DFT results

r²SCAN run on Ga vacancy containing 3 extra H near the interface of an amorphous Al2O3 film on amorphous InGaZnO4, 0.4 angstroms inside the InGaZnO4 (amorphous) from interface 1 (remark: one site in one model; not checked against measurements) finished: Eb relative to 3 free H atoms (positive if bound), EF at the CBM of a-InGaZnO4 = 11.86 eV